Calculated properties

DFT (PBE) gives monoclinic Zr2WTa4C7 (space group Cm) a formation enthalpy of -0.64 eV atom⁻¹.

PW91 gives trigonal WSSe (space group P-3m1) (remark: doubtful: it includes the strain energy of another functional's geometry) a formation enthalpy of -0.69 eV atom⁻¹.

DFT (PBEsol) predicts that Sc5InN6 (space group P2/m) has a formation enthalpy of -1.71 eV atom⁻¹.

optB88-vdW predicts that trigonal Mo2W2S3Se5 (space group P3m1) has a formation enthalpy of -0.78 eV atom⁻¹.